Simulation summary

Fr2ZnH4 (#139) | DFT-PBEsol | compression modulus: 16 GPa
EuZn2GaSi (#107) | DFT-PBEsol | compression modulus: 77 GPa